Computed values

## R-3m B6As(0001) on Fddd Ag2SeO4(001)
r²SCAN+rVV10 with HSE06 band edges results
valence offset (film less substrate): 0.274 eV
conduction offset (film less substrate): 1.63 eV

## Mo₅Si₃(110)/ZrH₂(112)
r²SCAN+rVV10 results
work of separation: 2.71 J/m²
shortest distance across: 1.98 Å
contact potential: 1.44 eV

## PtSi(011)/BaZnO₂(10-10)
r²SCAN+rVV10 results
shortest distance across: 1.65 Å
interface dipole: 2.99 eV

## Ru(0001) on SrMoO4(112) (scheelite structure)
r²SCAN+rVV10 with HSE06 band edges results
electron barrier: 1.00 eV

## NaCl(100)/AgAuF₄(100)
r²SCAN+rVV10 results
work of separation: 0.454 J/m²
shortest distance across: 2.36 Å
interface dipole: -0.645 eV

## HoMg(100)/AgAlTe₂(101)
r²SCAN+rVV10 results
shortest distance across: 2.87 Å
interface dipole: -0.923 eV

## As₂Te₃(201)/AlSb(110)
r²SCAN+rVV10 results
work of separation: 0.336 J/m²
shortest distance across: 2.70 Å
interface dipole: -0.290 eV

## Xe(110)/Ca₂Ge(011)
r²SCAN+rVV10 results
work of separation: 0.134 J/m²
shortest distance across: 3.47 Å
interface dipole: -0.528 eV